As measured, OsGe2 (C2/m) has a density of 11.1 g/cm³ (monoclinic, pycnometric). According to r2SCAN+rVV10, OsGe$_{2}$ [C2/m, #12] has a ρ of 11.93 g cm⁻³, a signed distance to the hull of all other phases (positive above) of -18 meV/atom and an atomization energy per atom of 5.65 eV/atom.
According to r2SCAN+rVV10, Ga3AlAs4 [P63mc] has a ρ of 4.93 g cm⁻³, a signed distance to the hull of all other phases (positive above) of 14 meV/atom and an atomization energy per atom of 3.60 eV/atom.
When Cu2SiSe3 (Cc) is measured, the density is 5.15 g/cm³ (β, monoclinic). According to r2SCAN+rVV10, Cu$_{2}$SiSe$_{3}$ [Cc, #9] has a ρ of 5.32 g cm⁻³, a signed distance to the hull of all other phases (positive above) of 17 meV/atom and an atomization energy per atom of 3.87 eV/atom.
In the lab, CuAlS2 (chalcopyrite, I-42d) shows a density of 3.47 g/cm³. At the r2SCAN level, CuAu-ordered CuAlS$_{2}$ shows a ρ of 3.50 g cm⁻³, a signed distance to the hull of all other phases (positive above) of 13 meV/atom and an atomization energy per atom of 4.31 eV/atom.